First-principles data

| Compound | Space group | Theory | net spin moment [μB per atom] |
|---|---|---|---|
| PtLa₆As₂ | P-62m | r2SCAN+rVV10 | 0.06 |